Calculated properties

r2SCAN+rVV10 gives a ferroelectric o-phase (Pca21) HfO2 (111) layer between two grounded Ru (0001) contacts (6 cation planes thick, hcp Ru strained to fit the film, abrupt single-domain model, polarization counted from cubic fluorite, with 1/2 N added for each outermost cation at its top interface, polarized away from the top interface) (remark: not checked against measurements; includes any change in the interface's reconstruction) a ΔE vs. the stoichiometric interface (ref. N2, 0 K, uncorrected) of -0.57 eV per N added.